DFT-PBE run on orthorhombic ordered Si0.5Sn0.5 (Imm2, #44) (remark: doubtful: it includes the strain energy of another functional's geometry) finished: ΔE_f = 0.17 eV per atom
PET-OMat-S (machine-learned potential) run on trigonal SSe5Ti2Zr (P3m1, #156), neutral S vacancy, 36-atom cell, chemical potentials of the pure elements (remark: doubtful: it includes the strain energy of another functional's geometry) finished: energy of formation = 3.11 eV
DFT-r2SCAN run on Cd4Mg2S5Te (P3m1), neutral Te vacancy, 48-atom cell, from the pure elements (remark: doubtful: it includes the strain energy of another functional's geometry) finished: energy of formation = 3.31 eV
DFT-PBE run on orthorhombic ordered Zr0.5Ti0.5Si (Pmc21, #26), (010) slab, 5.2 Å slab finished: vacuum work function = 3.91 eV
PW91 run on trigonal ordered Mg0.25Zn0.75O (P3m1, #156), neutral Zn vacancy (site 4 of 6), 48-atom cell, chemical potentials of the pure elements (remark: doubtful: it includes the strain energy of another functional's geometry) finished: energy of formation = 5.93 eV
DFT (LDA) run on rhombohedral SSeSnZn (R3m, #160) finished: hole effective mass (harmonic mean over directions) = 0.378 mₑ
PBE+D3(BJ) run on PtTe2 (P-3m1) (remark: doubtful) finished: density of states N(E) averaged over approximately E_F ± 0.4 eV = 0.381 states/eV per atom
r2SCANh run on monoclinic zirconium tin sulfide ZrSnS4 (P2/m, #10), free-standing 2D crystal, 1 layer thick finished: calculated bandgap = 1.14 eV
DFT-PBEsol run on orthorhombic CoCu4IrMoW (Amm2, #38) finished: calculated bandgap = 0.00 eV
DFT-PBE run on hexagonal titanium arsenide (TiAs) (P63/mmc, #194), (11-20) slab, 5.5 Å slab finished: density of states N(E) averaged over approximately E_F ± 0.2 eV = 0.671 states/eV per atom
PBE+D3(BJ) run on CuPt-ordered InAlP2 (R3m), (11-20) surface, 10.0 Å film finished: electron affinity = 4.27 eV
DFT-PBEsol run on monoclinic N3Nb3PTa (Pm, #6), neutral H interstitial, 32-atom supercell (remark: doubtful: the average over energy may be far from the value at the Fermi level itself, and can even change the other way) finished: density of states N(E) averaged over approximately E_F ± 0.4 eV = 0.142 states/eV per atom